When C₁₂H₁₈Br₂N₂O₂ (P-1) is calculated with r2SCAN+rVV10, the 2p orbital population per N atom (occupied states) is 2.7, the normalized first moment of the occupied N 2p projected density of states about the VBM is -6.28 eV, the 4p orbital population per Br atom (occupied states) is 5.7 and the normalized first moment of the occupied Br 4p projected density of states about the VBM is -0.39 eV.
When orthorhombic MnFeP is calculated with r²SCAN, the C11 is 269 GPa, the C12 is 91.5 GPa, the C13 is 129 GPa, the C22 is 321 GPa, the C23 is 166 GPa and the C33 is 375 GPa.
We ran r2SCAN shifted to the HSE06 gap on K₂LiNbO₄ (P2₁/c) and found that its long-wavelength refractive index is 1.73, its ε_∞ is 2.98, its optical constant n at 589 nm is 1.75, its Δn(λ → ∞) is 0.012, its Δn at 589 nm is 0.013 and its Abbe no. is 41.
We ran r2SCAN+rVV10 shifted to the HSE06 gap on Cs₂KScBr₆ (Fm-3m) and found that its energy at which direct absorption first reaches 10 per micrometre is 5.06 eV, its optical absorption coefficient for vertical transitions at a wavelength of 589 nm is 0.00 per μm and its ideal PCE at 0.5 μm absorber thickness (direct transitions only) is 0.0 %.
We ran r²SCAN on Li₂B₁₀H₁₀ (P6₄22) and found that its 2p orbital population per B atom (occupied states) is 2.5, its normalized first moment of the occupied B 2p projected density of states about the VBM is -2.95 eV, its 1s orbital population per H atom (occupied states) is 1.0 and its normalized first moment of the occupied H 1s projected density of states about the VBM is -3.50 eV.
When CuAg₂Zn₃ (C2/m) is calculated with r²SCAN, the formation energy is -0.01 eV/atom.
When Sr₂CaO₃ (Fddd) is calculated with r²SCAN, the average QTAIM charge of Sr is 1.52 e, the average QTAIM charge of Ca is 1.54 e and the average QTAIM charge of O is -1.53 e.
We ran r²SCAN on Ba₃Au₃Sn (C2/m) and found that its zz component of the Sn electric-field-gradient tensor in its principal axis system is 12.5 ×10²¹ V/m² and its tin electric field gradient (EFG) asymmetry parameter is 0.95.
When Sc3IrGa3 (C2/m) is calculated with r²SCAN, the 4p orbital population per Ga atom (occupied states) is 2.5 and the centroid of the occupied Ga 4p PDOS (E_F = 0) is -2.46 eV.
When Mg₆Ga₂N (Fm-3m) is calculated with r²SCAN, the 4s orbital population per Ga atom (occupied states) is 1.7, the centroid of the occupied Ga 4s PDOS (E_F = 0) is -6.22 eV, the 4p orbital population per Ga atom (occupied states) is 3.4, the centroid of the occupied Ga 4p PDOS (E_F = 0) is -2.30 eV, the 2p orbital population per N atom (occupied states) is 5.0 and the centroid of the occupied N 2p PDOS (E_F = 0) is -4.03 eV.
We ran r²SCAN on Ca₃LaZn₄ (P4/mmm) and found that its real part of the dielectric constant at a wavelength of 633 nm is -5.8 and its imaginary dielectric function ε_2(633 nm) is 12.
We ran r²SCAN on AuIn₃O₆ (P-1) and found that its incompressibility is 171 GPa.